B3GdO6 (space group P-6c2)
functional: r²SCAN
lowest optical vibration at Γ: -35 cm⁻¹